Simulation summary

Calculations on BaCl₂ (space group R3̄m) (temperature: 300) with PET-OMAD, anharmonic (SCPH), static frequency at 300 K, on a structure that the potential relaxed and DFT didn't yield a static frequency of the lowest optical mode at Γ at 300 K by SCPH in a learned potential of 33 cm⁻¹.